## Si (elemental silicon), B_Si, charge -1, Td symmetry, local vibrational mode: the only one, 3-fold degenerate
PBEsol at r²SCAN's lattice results
ω_harm (64-site cell, 1 k-point): 622 cm^-1

## α-cristobalite SiO2(101) slab bearing 4.9 single silanols (≡Si-OH) per square nanometer of surface, band of the bend of OH bonded to Si (one mode per cell) at the reacting site after the step O-H* + Hf(NEtMe)4 → O-Hf(NEtMe)3* + HNEtMe, slab model with a cell area of 1.6 nm²
r²SCAN+rVV10 results
remark: such values missed their lab check in r2SCAN+rVV10; the product may have lower forms
vibrational frequency in the harmonic approximation: 1209 cm^-1